Computed values

[B2GP-PLYP-D3(BJ)//ωB97X-D3(BJ)] TaF₃Cl → TaF₂Cl + F (gas phase) (remark: not checked against measurements): BDE(0 K) = 5.76 eV
[B2GP-PLYP-D3(BJ)//ωB97X-D3(BJ)] gas-phase dissociation AsCl2(OtBu) → AsCl2 + OtBu (remark: not checked against measurements): BDE(0 K) = 3.22 eV
[PBE0-D3(BJ)//ωB97X-D3(BJ)] gas-phase dissociation [AlMe2(OiPr)]2 → AlMe2(OiPr) + AlMe2(OiPr) (remark: not checked against measurements): BDE(0 K) = 2.59 eV
[r2SCAN-D4//ωB97X-D3(BJ)] gas-phase dissociation Me2C=CH2 → CH3C(CH2)2 + H, parent molecule: isobutene (remark: not checked against measurements): BDE(0 K) = 3.50 eV